Relaxed structures from a DFT study of these cases:
- a Zn vacancy with added H near the interface of amorphous Al2O3 on ZnO(11-20)
- a Zn vacancy near the interface of amorphous Al2O3 on ZnO(11-20)

They can include metastable forms and reference structures, such as a clean host or a free molecule. Learned potentials proposed many of the starting structures, and made any amorphous part.

A periodic cell (Al50HO139Zn63, charge +1, net moment 2 μB), relaxed in r2SCAN:
253
Lattice="11.2082 0 0 0 10.4233 0 0 0 24.4161" pbc="T T T"
Zn 7.532 2.692 0.259
O 3.946 7.167 0.52
O 9.669 1.737 0.588
Zn 3.83 5.165 0.612
O 7.562 10.056 0.601
Zn 9.556 10.203 0.586
O 7.553 4.602 0.72
O 3.784 2.084 0.844
Zn 1.865 2.618 0.782
O 1.869 4.622 0.755
O 9.473 7.284 0.845
Zn 1.993 7.918 0.765
Zn 7.639 7.941 0.819
O 1.997 9.817 0.814
Zn 3.745 0.075 0.927
Zn 9.309 5.258 0.933
O 6.72 2.093 2.186
Zn 10.339 2.533 2.25
Zn 6.725 0.138 2.302
O 4.729 4.663 2.29
Zn 6.634 5.216 2.261
Zn 4.821 7.817 2.259
O 4.873 9.807 2.345
O 10.376 9.782 2.35
Zn 1.026 10.413 2.347
O 1.031 1.976 2.382
Zn 4.876 2.693 2.392
O 10.403 4.531 2.374
O 1.123 7.191 2.432
O 6.681 7.209 2.356
Zn 10.48 7.826 2.433
Zn 1.032 5.238 2.459
O 3.899 1.982 3.942
O 9.462 1.976 3.921
Zn 7.604 2.638 3.851
O 7.575 4.613 3.924
O 3.912 7.224 3.919
O 7.601 9.804 3.909
Zn 9.469 0 3.961
Zn 2.023 2.588 3.966
O 2.021 4.569 3.999
Zn 3.869 5.246 3.955
Zn 9.451 5.185 3.99
O 9.479 7.167 4
Zn 7.614 7.819 3.971
Zn 2.045 7.85 4.022
O 2.022 9.819 3.977
Zn 3.898 10.421 3.961
O 6.699 1.968 5.497
Zn 10.418 2.583 5.531
O 1.078 1.965 5.578
Zn 4.835 2.601 5.564
O 4.809 4.584 5.556
O 10.422 4.561 5.584
Zn 1.077 5.197 5.609
Zn 6.677 5.212 5.551
O 1.093 7.177 5.619
O 6.691 7.19 5.596
Zn 4.825 7.817 5.578
Zn 10.429 7.798 5.599
O 4.826 9.791 5.569
O 10.415 9.779 5.579
Zn 1.077 10.414 5.581
Zn 6.696 10.411 5.552
Zn 7.636 2.564 7.122
O 7.632 4.543 7.138
O 9.504 1.933 7.158
O 3.9 1.952 7.162
Zn 2.042 2.585 7.175
O 2.024 4.559 7.209
Zn 3.894 5.185 7.197
Zn 9.495 5.167 7.214
O 9.498 7.149 7.21
O 3.907 7.16 7.2
Zn 2.046 7.79 7.229
Zn 7.628 7.788 7.222
O 2.03 9.767 7.18
O 7.636 9.763 7.163
Zn 3.912 10.395 7.224
Zn 9.495 10.38 7.222
O 6.727 1.91 8.743
Zn 6.69 5.156 8.748
O 4.865 9.711 8.732
Zn 1.068 10.411 8.746
O 1.105 1.945 8.798
Zn 4.852 2.533 8.797
Zn 10.436 2.541 8.771
O 4.832 4.545 8.795
O 10.442 4.515 8.82
Zn 1.099 5.15 8.84
O 6.709 7.13 8.845
Zn 4.836 7.8 8.845
Zn 10.456 7.75 8.809
O 10.444 9.729 8.844
Zn 6.662 10.356 8.796
O 1.126 7.143 8.865
Zn 7.671 2.523 10.332
O 7.652 4.496 10.315
O 9.525 1.819 10.375
O 3.954 2.065 10.401
Zn 2.126 2.567 10.356
O 9.533 7.071 10.403
O 1.995 9.694 10.374
O 7.65 9.662 10.364
H 2.897 10.062 10.397
O 2.027 4.574 10.461
Zn 3.941 5.097 10.462
Zn 9.52 5.08 10.476
O 3.99 7.12 10.489
Zn 2.12 7.667 10.455
Zn 7.655 7.686 10.464
Zn 9.521 10.253 10.521
Zn 10.541 2.383 11.926
O 1.217 1.798 11.987
O 6.797 1.827 12.01
Zn 6.794 5.069 12.009
Zn 6.792 10.238 12.023
Zn 4.861 2.395 12.052
O 10.512 4.347 12.06
O 4.915 4.497 12.103
Zn 10.44 7.594 12.059
Zn 4.871 7.784 12.145
Zn 1.132 5.113 12.188
O 6.733 7.064 12.238
O 1.193 7.153 12.196
O 10.46 9.581 12.185
Zn 1.105 10.251 12.174
O 5.005 9.708 12.479
O 8.02 4.115 13.127
O 9.219 6.506 13.197
O 2.55 9.402 13.168
O 2.47 4.197 13.322
O 8 9.304 13.267
O 9.331 1.522 13.399
O 3.631 1.644 13.395
Al 7.771 2.427 13.393
Al 2.089 2.467 13.447
O 3.733 6.77 13.415
Al 2.262 7.727 13.547
Al 9.666 4.817 13.644
Al 4.018 5.011 13.603
Al 7.851 7.564 13.579
Al 9.595 9.937 13.909
Al 3.808 10.404 13.95
O 0.635 2.851 14.345
O 0.228 5.519 14.342
O 11.163 0.253 14.569
O 5.363 9.985 14.671
O 6.805 1.948 14.779
Al 10.433 1.949 14.823
O 9.957 8.332 14.823
O 4.92 4.175 14.856
O 9.553 3.68 15.065
Al 11.155 7.043 15.149
O 1.384 8.084 15.088
Al 1.309 4.302 15.344
O 7.528 7.337 15.332
Al 6.84 0.236 15.373
O 8.606 10.394 15.526
O 2.636 0.249 15.559
O 2.768 5.507 15.688
Al 1.057 9.827 15.661
Al 6.187 3.194 15.915
O 2.472 2.98 15.98
O 6.89 4.841 16.235
Al 3.801 4.103 16.285
O 4.982 7.672 16.316
Al 8.991 7.798 16.273
Al 6.327 6.509 16.419
O 10.2 1.81 16.59
O 10.308 6.649 16.637
Al 3.205 1.495 16.845
Al 9.972 3.56 16.786
O 4.716 2.612 16.887
O 0.344 4.375 16.879
Al 3.459 6.702 16.969
O 6.373 0.038 17.055
Al 9.512 0.191 17.09
O 11.176 9.741 17.18
O 7.322 2.73 17.317
O 4.566 5.332 17.473
Al 5.046 9.086 17.62
O 1.752 6.792 17.721
O 8.77 8.796 17.689
O 3.938 0.022 17.819
Al 7.44 4.556 17.904
Al 0.196 5.898 17.985
O 7.229 6.583 17.986
Al 7.051 1.252 18.208
O 9.204 4.422 18.156
O 2.161 1.556 18.412
O 3.908 7.854 18.411
O 8.707 0.742 18.607
Al 11.136 9.023 18.844
O 2.805 4.125 18.885
Al 7.622 8.084 18.867
Al 1.349 3.022 19.092
Al 4.522 4.493 19.059
O 10.714 7.3 19.12
Al 2.385 7.63 19.145
O 6.168 9.089 19.134
Al 2.857 0.115 19.188
O 6.281 4.152 19.223
O 1.661 9.223 19.304
O 10.883 2.378 19.353
O 0.417 4.742 19.413
Al 9.994 3.943 19.747
O 6.312 1.464 19.898
Al 9.706 1.254 20.084
O 10.415 9.943 20.179
O 8.668 2.772 20.323
Al 5.752 10.247 20.436
Al 6.989 3.122 20.515
O 2.196 6.629 20.492
O 8.177 7.724 20.496
Al 9.825 6.955 20.635
O 3.944 10.295 20.647
Al 2.321 4.789 20.669
O 4.2 4.726 20.798
O 1.776 3.017 20.872
O 9.499 5.227 20.91
O 6.89 4.375 21.801
O 11.046 7.639 21.769
O 6.66 9.647 21.833
O 1.397 0.146 22.03
O 10.151 1.161 21.971
Al 10.893 9.909 21.952
Al 5.298 5.076 22.112
O 5.472 6.837 22.147
Al 1.618 7.086 22.143
Al 7.117 7.779 22.112
Al 1.656 1.952 22.208
Al 3.156 10.104 22.329
O 1.828 5.26 22.366
Al 8.655 4.938 22.497
O 2.947 8.264 22.535
O 3.313 1.567 22.721
O 8.484 6.781 22.791
O 8.781 3.293 23.121
Al 10.124 2.254 23.37
Al 4.59 7.916 23.407
O 10.169 9.217 23.444
O 0.68 2.75 23.502
O 4.641 4.169 23.513
O 6.136 1.57 23.632
O 10.303 5.311 23.602
Al 10.229 7.359 23.554
O 4.526 9.805 23.576
Al 6.37 10.159 23.602
Al 4.563 2.391 23.67
Al 0.847 5.08 23.776
O 6.402 8.247 23.807
O 0.88 6.983 23.916

A periodic cell (Al50HO139Zn63, charge -1), relaxed in r2SCAN:
253
Lattice="11.2082 0 0 0 10.4233 0 0 0 24.4161" pbc="T T T"
Zn 7.519 2.723 0.265
O 3.935 7.184 0.522
O 9.667 1.75 0.598
Zn 3.822 5.185 0.625
O 7.556 10.077 0.587
Zn 9.547 10.218 0.598
O 7.535 4.642 0.694
O 3.777 2.105 0.849
Zn 1.859 2.644 0.798
O 1.861 4.646 0.763
O 9.463 7.305 0.846
Zn 1.987 7.941 0.78
Zn 7.628 7.96 0.824
O 1.985 9.844 0.794
Zn 3.732 0.099 0.941
Zn 9.293 5.273 0.946
O 6.726 2.109 2.177
Zn 6.729 0.152 2.306
Zn 10.341 2.544 2.261
O 4.726 4.673 2.284
Zn 6.633 5.233 2.259
Zn 4.823 7.833 2.268
O 4.877 9.82 2.324
O 10.376 9.792 2.345
Zn 1.024 0.001 2.351
O 1.032 1.989 2.39
Zn 4.885 2.71 2.396
O 10.402 4.543 2.366
O 1.121 7.205 2.433
O 6.679 7.229 2.357
Zn 10.475 7.838 2.441
Zn 1.027 5.254 2.479
O 3.904 1.984 3.926
O 9.471 1.98 3.924
Zn 7.611 2.64 3.855
O 7.582 4.613 3.908
O 3.909 7.226 3.906
O 7.612 9.809 3.891
Zn 3.904 0.001 3.957
Zn 9.475 0.002 3.975
Zn 2.032 2.591 3.981
O 2.022 4.571 3.998
Zn 9.452 5.187 4.001
Zn 3.872 5.252 3.959
O 9.483 7.167 3.998
Zn 7.616 7.827 3.979
Zn 2.048 7.855 4.035
O 2.027 9.823 3.964
O 6.715 1.959 5.489
Zn 10.43 2.575 5.543
O 4.822 4.566 5.529
O 4.845 9.78 5.527
O 1.092 1.96 5.583
Zn 4.85 2.587 5.556
O 10.433 4.553 5.577
Zn 1.087 5.189 5.625
Zn 6.687 5.199 5.554
O 1.096 7.166 5.615
O 6.702 7.176 5.592
Zn 4.837 7.813 5.574
Zn 10.433 7.793 5.607
O 10.432 9.771 5.571
Zn 1.089 10.408 5.588
Zn 6.71 10.398 5.562
O 3.91 1.926 7.133
Zn 7.656 2.535 7.127
O 7.656 4.515 7.119
O 7.673 9.747 7.142
O 9.529 1.913 7.162
Zn 2.059 2.56 7.197
O 2.033 4.535 7.212
Zn 3.908 5.166 7.181
Zn 9.508 5.153 7.22
O 3.906 7.131 7.161
O 9.51 7.133 7.212
Zn 2.059 7.772 7.235
Zn 7.633 7.781 7.228
O 2.041 9.746 7.167
Zn 3.931 10.364 7.207
Zn 9.523 10.357 7.239
O 6.759 1.872 8.741
O 4.877 4.513 8.734
Zn 6.721 5.13 8.743
O 4.878 9.667 8.685
O 1.129 1.909 8.816
Zn 4.888 2.49 8.754
Zn 10.462 2.51 8.781
O 10.455 4.485 8.813
Zn 1.109 5.131 8.847
O 6.739 7.096 8.845
Zn 10.469 7.736 8.813
Zn 4.845 7.769 8.825
O 10.503 9.713 8.842
Zn 6.661 10.303 8.803
Zn 1.142 10.369 8.779
O 1.131 7.121 8.859
Zn 7.696 2.469 10.339
O 7.687 4.449 10.303
O 7.731 9.64 10.317
O 9.567 1.802 10.393
O 3.972 2.27 10.385
Zn 2.11 2.547 10.398
Zn 3.947 4.951 10.413
O 3.972 6.976 10.402
O 9.573 7.039 10.414
Zn 7.692 7.678 10.45
O 2.08 9.63 10.389
H 3.017 9.912 10.417
O 1.993 4.566 10.486
Zn 9.552 5.046 10.481
Zn 2.138 7.588 10.467
Zn 9.575 10.232 10.526
O 4.945 9.647 11.912
O 1.256 1.755 12.036
O 6.817 1.787 12.02
Zn 10.584 2.347 11.955
Zn 4.908 2.431 12.024
Zn 6.827 5.051 11.981
Zn 4.879 7.721 11.995
Zn 6.779 10.158 11.986
O 10.535 4.315 12.073
O 4.951 4.499 12.104
Zn 10.472 7.589 12.068
Zn 1.161 5.092 12.232
O 6.755 7.029 12.209
O 1.229 7.152 12.245
O 10.54 9.577 12.177
Zn 1.198 10.205 12.19
O 8.03 4.094 13.122
O 9.24 6.482 13.198
O 8.083 9.243 13.152
O 2.647 9.409 13.225
O 3.705 1.57 13.335
O 2.506 4.144 13.35
O 9.332 1.509 13.41
Al 7.769 2.407 13.403
O 3.773 6.763 13.395
Al 4.19 10.282 13.408
Al 2.155 2.389 13.517
Al 7.86 7.541 13.548
Al 9.672 4.794 13.635
Al 4.04 5.005 13.58
Al 2.32 7.744 13.593
Al 9.597 9.927 13.881
O 0.236 5.499 14.348
O 0.66 2.816 14.369
O 5.485 9.994 14.505
O 11.119 0.234 14.595
Al 10.441 1.93 14.835
O 6.818 1.989 14.816
O 9.969 8.324 14.799
O 4.911 4.19 14.869
O 9.563 3.674 15.063
Al 11.159 7.036 15.134
O 1.378 8.089 15.102
O 7.535 7.33 15.312
Al 6.78 0.254 15.373
Al 1.302 4.295 15.351
O 8.551 10.341 15.507
O 2.751 5.549 15.694
Al 0.992 9.832 15.727
O 2.411 0.331 15.858
Al 6.166 3.213 15.938
O 2.475 3.029 16.01
O 6.864 4.862 16.248
Al 8.991 7.84 16.239
Al 3.795 4.151 16.29
O 4.986 7.704 16.333
Al 6.329 6.543 16.411
O 10.133 1.8 16.598
O 10.294 6.668 16.628
Al 9.941 3.557 16.788
Al 3.151 1.53 16.913
O 0.316 4.374 16.887
O 4.697 2.68 16.954
Al 3.433 6.744 16.967
O 6.353 0.073 17.071
Al 9.432 0.179 17.086
O 11.063 9.715 17.212
O 7.304 2.759 17.348
O 4.522 5.372 17.501
Al 5.021 9.145 17.613
O 1.715 6.8 17.735
O 8.686 8.786 17.677
O 3.984 0.11 17.927
Al 7.409 4.587 17.919
Al 0.157 5.908 17.978
O 7.182 6.569 18.013
Al 7.011 1.277 18.222
O 9.178 4.44 18.157
O 3.846 7.923 18.384
O 2.149 1.605 18.516
O 8.664 0.741 18.624
O 2.761 4.168 18.93
Al 7.574 8.078 18.869
Al 11.092 9.039 18.867
Al 1.311 3.062 19.134
Al 4.492 4.491 19.056
O 10.67 7.316 19.13
Al 2.343 7.654 19.142
O 6.13 9.089 19.147
Al 2.831 0.137 19.226
O 6.252 4.17 19.242
O 1.618 9.247 19.32
O 10.849 2.397 19.371
O 0.365 4.767 19.418
Al 9.953 3.961 19.75
O 6.279 1.481 19.921
Al 9.669 1.271 20.086
O 10.375 9.958 20.205
O 8.632 2.784 20.325
Al 5.715 10.257 20.436
Al 6.958 3.137 20.527
O 2.186 6.66 20.504
O 8.143 7.732 20.5
Al 9.791 6.964 20.646
Al 2.322 4.821 20.695
O 3.915 10.298 20.688
O 4.191 4.737 20.809
O 1.727 3.071 20.917
O 9.457 5.238 20.92
O 6.87 4.388 21.818
O 11.023 7.634 21.777
O 6.637 9.663 21.834
O 1.374 0.172 22.044
O 10.133 1.191 21.983
Al 10.869 9.946 21.965
Al 5.283 5.094 22.122
Al 7.096 7.799 22.115
Al 1.633 1.977 22.228
O 5.451 6.855 22.152
Al 1.599 7.114 22.154
O 1.83 5.297 22.39
Al 3.133 10.124 22.356
Al 8.633 4.952 22.518
O 2.926 8.287 22.554
O 3.292 1.591 22.732
O 8.466 6.802 22.795
O 8.776 3.312 23.127
Al 10.111 2.278 23.385
Al 4.574 7.938 23.416
O 10.153 9.235 23.444
O 0.666 2.767 23.526
O 4.622 4.187 23.518
O 6.119 1.591 23.623
O 10.294 5.336 23.607
Al 10.213 7.375 23.559
O 4.513 9.825 23.584
Al 6.355 10.18 23.603
Al 4.549 2.411 23.676
Al 0.837 5.116 23.793
O 6.386 8.264 23.81
O 0.864 7.014 23.929

A periodic cell (Al50HO139Zn63, charge -1), relaxed in r2SCAN:
253
Lattice="11.2082 0 0 0 10.4233 0 0 0 24.4161" pbc="T T T"
Zn 7.511 2.726 0.26
O 3.939 7.184 0.527
O 9.671 1.746 0.597
Zn 3.821 5.185 0.623
O 7.553 10.075 0.588
Zn 9.547 10.216 0.59
O 7.531 4.641 0.702
Zn 1.861 2.643 0.797
O 1.863 4.644 0.762
O 9.464 7.301 0.843
Zn 1.986 7.941 0.771
Zn 7.63 7.954 0.815
O 1.991 9.843 0.804
O 3.78 2.103 0.856
Zn 9.292 5.268 0.936
Zn 3.737 0.097 0.956
O 6.723 2.111 2.178
Zn 6.726 0.155 2.3
Zn 10.343 2.546 2.254
O 4.725 4.676 2.288
Zn 6.63 5.24 2.26
Zn 4.823 7.837 2.264
O 10.377 9.792 2.34
Zn 1.026 0.001 2.356
O 1.034 1.989 2.389
Zn 4.883 2.712 2.401
O 10.402 4.544 2.363
O 1.125 7.208 2.432
O 6.679 7.236 2.355
Zn 10.478 7.837 2.432
O 4.872 9.826 2.358
Zn 1.027 5.257 2.473
Zn 7.615 2.651 3.847
O 3.908 1.987 3.941
O 9.47 1.985 3.918
O 7.582 4.623 3.909
O 3.913 7.238 3.911
O 7.602 9.818 3.896
Zn 3.904 0.004 3.991
Zn 9.472 0.008 3.96
Zn 2.032 2.595 3.977
O 2.024 4.574 3.994
Zn 9.456 5.191 3.996
Zn 3.867 5.261 3.956
O 9.485 7.172 3.992
Zn 7.623 7.833 3.97
Zn 2.046 7.864 4.031
O 2.029 9.831 3.975
Zn 6.702 0.005 5.546
O 6.712 1.982 5.488
Zn 10.434 2.58 5.536
O 4.821 4.591 5.535
O 1.094 1.962 5.577
Zn 4.848 2.613 5.56
O 10.435 4.558 5.572
Zn 1.088 5.193 5.624
Zn 6.691 5.213 5.551
O 1.103 7.17 5.61
O 6.704 7.191 5.587
Zn 4.844 7.822 5.563
Zn 10.439 7.793 5.604
O 4.835 9.797 5.603
O 10.418 9.772 5.557
Zn 1.074 10.41 5.597
O 9.52 1.92 7.146
Zn 7.665 2.568 7.117
O 7.658 4.543 7.12
O 7.624 9.753 7.141
O 3.926 1.94 7.15
Zn 2.054 2.564 7.196
O 2.047 4.538 7.199
Zn 3.898 5.196 7.179
Zn 9.526 5.157 7.227
O 9.516 7.134 7.205
O 3.92 7.182 7.175
Zn 2.035 7.775 7.25
Zn 7.657 7.778 7.214
O 2.033 9.748 7.17
Zn 3.867 10.403 7.214
Zn 9.503 10.366 7.214
O 6.769 1.893 8.736
Zn 4.915 2.571 8.743
O 4.886 4.575 8.737
O 1.126 1.903 8.787
Zn 10.466 2.494 8.778
O 10.454 4.472 8.811
Zn 6.747 5.157 8.754
O 1.13 7.069 8.833
O 6.746 7.139 8.846
Zn 4.849 7.659 8.842
Zn 10.495 7.743 8.817
O 4.866 9.71 8.827
O 10.432 9.71 8.797
Zn 1.118 10.341 8.836
Zn 6.795 10.354 8.823
Zn 1.118 5.102 8.861
H 4.481 9.965 9.694
O 7.695 4.464 10.303
O 7.742 9.648 10.344
O 9.568 1.792 10.386
O 4.023 2.224 10.359
Zn 2.151 2.464 10.374
Zn 7.715 2.484 10.356
Zn 3.927 4.968 10.431
O 3.953 6.981 10.412
O 9.583 7.041 10.41
Zn 2.13 7.717 10.442
O 1.928 9.594 10.352
O 2.013 4.499 10.472
Zn 9.571 5.051 10.49
Zn 7.715 7.688 10.477
Zn 9.616 10.214 10.541
O 4.969 9.655 11.807
Zn 10.595 2.333 11.948
O 1.258 1.757 12.014
O 6.834 1.797 12.024
Zn 4.924 2.447 12.017
Zn 6.834 5.056 11.992
Zn 4.877 7.725 12.002
Zn 1.263 10.173 12.046
Zn 6.801 10.165 12.045
O 10.552 4.306 12.068
O 4.955 4.503 12.101
Zn 10.508 7.596 12.065
Zn 1.183 5.085 12.202
O 6.762 7.034 12.209
O 10.543 9.578 12.197
O 1.242 7.117 12.258
O 8.045 4.1 13.118
O 9.255 6.477 13.182
O 8.105 9.231 13.157
O 2.675 9.401 13.216
O 3.711 1.569 13.302
O 2.514 4.137 13.342
Al 4.204 10.283 13.318
O 9.346 1.508 13.409
Al 7.79 2.415 13.411
O 3.793 6.763 13.399
Al 2.153 2.381 13.476
Al 7.882 7.533 13.547
Al 9.697 4.795 13.633
Al 4.041 5.003 13.585
Al 2.33 7.743 13.584
Al 9.627 9.918 13.872
O 0.681 2.801 14.371
O 0.234 5.483 14.36
O 5.544 10.005 14.379
O 11.122 0.232 14.619
Al 10.456 1.922 14.837
O 6.83 1.99 14.817
O 9.983 8.314 14.794
O 4.911 4.175 14.867
O 9.571 3.665 15.056
Al 11.175 7.029 15.134
O 1.394 8.084 15.103
Al 6.791 0.244 15.341
O 7.549 7.325 15.311
Al 1.305 4.282 15.353
O 8.557 10.329 15.505
O 2.759 5.545 15.682
Al 1.008 9.827 15.727
O 2.427 0.316 15.89
Al 6.167 3.208 15.936
O 2.471 3.032 16.048
O 6.86 4.861 16.246
Al 9.006 7.845 16.235
Al 3.798 4.148 16.292
O 4.993 7.709 16.327
Al 6.338 6.546 16.407
O 10.134 1.8 16.6
O 10.304 6.668 16.629
Al 9.939 3.555 16.784
Al 3.152 1.532 16.93
O 0.315 4.368 16.891
O 6.337 0.063 17.035
O 4.702 2.679 16.961
Al 3.433 6.744 16.956
Al 9.439 0.178 17.078
O 11.067 9.711 17.215
O 7.303 2.755 17.347
O 4.516 5.373 17.502
Al 5.019 9.146 17.611
O 1.718 6.791 17.734
O 8.689 8.779 17.677
Al 7.405 4.585 17.916
O 4.001 0.12 17.957
Al 0.158 5.904 17.975
O 7.178 6.565 18.016
Al 7 1.264 18.202
O 9.174 4.438 18.154
O 3.844 7.926 18.374
O 2.148 1.6 18.532
O 8.655 0.735 18.615
O 2.758 4.167 18.935
Al 7.576 8.074 18.866
Al 11.092 9.037 18.867
Al 1.306 3.061 19.133
Al 4.489 4.488 19.053
O 10.674 7.314 19.13
Al 2.343 7.65 19.138
O 6.136 9.093 19.14
Al 2.83 0.133 19.237
O 6.249 4.17 19.239
O 1.619 9.242 19.328
O 10.845 2.395 19.37
O 0.362 4.766 19.421
Al 9.949 3.958 19.745
O 6.275 1.476 19.91
Al 9.662 1.268 20.076
O 10.371 9.957 20.206
O 8.629 2.78 20.325
Al 5.71 10.256 20.429
Al 6.953 3.13 20.516
O 2.191 6.659 20.505
O 8.143 7.729 20.5
Al 9.792 6.959 20.64
Al 2.321 4.818 20.692
O 3.913 10.293 20.702
O 4.19 4.731 20.809
O 1.72 3.07 20.919
O 9.451 5.235 20.916
O 6.867 4.379 21.814
O 11.021 7.62 21.778
O 6.631 9.661 21.832
O 10.131 1.194 21.984
Al 10.865 9.952 21.964
O 1.371 0.172 22.052
Al 5.282 5.089 22.12
Al 7.095 7.795 22.111
Al 1.63 1.979 22.229
O 5.449 6.851 22.154
Al 1.599 7.109 22.152
O 1.835 5.295 22.39
Al 3.13 10.123 22.366
Al 8.625 4.948 22.509
O 2.923 8.284 22.564
O 3.286 1.592 22.742
O 8.458 6.795 22.798
O 8.771 3.313 23.134
Al 10.109 2.281 23.384
Al 4.574 7.935 23.417
O 10.15 9.23 23.439
O 0.664 2.778 23.527
O 4.623 4.185 23.522
O 6.117 1.588 23.626
O 10.294 5.332 23.602
Al 10.214 7.367 23.552
O 4.511 9.824 23.597
Al 6.353 10.177 23.6
Al 4.547 2.409 23.68
Al 0.837 5.104 23.788
O 6.386 8.264 23.808
O 0.863 7.007 23.93
